| compound | symmetry | system | theory | V/N [Å3/atom] |
|---|---|---|---|---|
| ZrCu$_4$Ga$_2$Al$_6$ | Immm | - | DFT-PBE | 15 |
| GdRuC | P-6m2 | - | DFT-r2SCAN | 16 |
| KNaGdTaO5 | P4/nmm | - | DFT-r2SCAN | 15 |
| ZrTaC2 | R-3m | - | DFT-r2SCAN | 12 |
| LaNiZn$_4$ | P-6m2 | - | DFT-r2SCAN | 17 |
| Ba$_3$Al$_2$Si$_2$H$_4$ | R-3m | - | r2SCAN+rVV10 | 21 |
| CoNiSi$_4$ | P4/mmm | non-spin-polarized | DFT-r2SCAN | 13 |
| CaAgSi | Pnma | - | DFT-r2SCAN | 21 |